Calculated properties

Within r2SCAN ΔSCF on r2SCAN+rVV10 geometries, a Zn atom (in CH3Zn; bonded to C, and to 2 O of the surface) of the adsorbed product of the step O-H* + ZnMe2 → O-ZnMe* + CH4 on hydroxyl-covered wurtzite-type ZnO(0001) bearing 5.6 bridge-bonded OH groups per square nanometer (at a coverage of 0.92/nm²) (remark: its lab check passed, but had no case like this; the slab has an unscreened polarization field; the slab's own field lowers the top's lines by roughly 0.2 eV against the substrate's; its calibration, in a metal, may not carry over; the product may have lower forms) is found to have a Zn 2p3/2 core-level binding energy (CLBE, from the surface's pre-adsorption vacuum level, aligned to one measured peak) of 1024.85 eV.